With DFT-r2SCAN, we obtain for trigonal Zr₄Hg₂C₃ in P-3m1 an incompressibility of 140 GPa.

With r2SCAN+rVV10, we obtain for hexagonal Cs₂TcO₃F₃ in P6₃mc a separation between the STH level and the top of the valence band of 2.74 eV and a self-trapping energy for holes of 1.00 eV.

With G0W0 with spin-orbit coupling, we obtain for triclinic Ti₂W₈Se₁₃S₁₆ in P-1 a calculated band gap of 0.96 eV.

Calculations on hexagonal ZnGeN₂ in P-62m with DFT-HSE06 yield a calculated direct gap E_g^dir of 2.82 eV. Experiment gives ZnGeN2 (Pna21) a band gap of 3.4 eV (direct).

Calculations on the (10-1) surface of Sr2PaN3 in C2/m with DFT-r2SCAN yield an ionization energy of 2.79 eV.

Calculations on Li3Ru17 in P-6m2 with DFT-r2SCAN yield an average volume per atom of 13.9 Å3/atom.

With DFT-r2SCAN, we obtain for the (10-10) surface of trigonal HfMnAs₂ in P-3m1 a surface energy σ of 1.10 J m-2.

With DFT-HSE06, we obtain for Tm(HCO2)3 in R3m (remark: 4f levels left out) a calculated band gap of 5.77 eV.